Calculated properties

BaAs2B2O7 in No. 155, lattice parameters set to BaSb2B2O7 values / B1WC / calculated bandgap: 5.24 eV